Computed values

TiTa2NbO8 (Cmmm) by DFT-r2SCAN => volume 11.5 Å³ per atom
trigonal CSi3 (P3m1), -0.5% (0001) biaxial strain by Tersoff (force field) => volume 14.3 Å³ per atom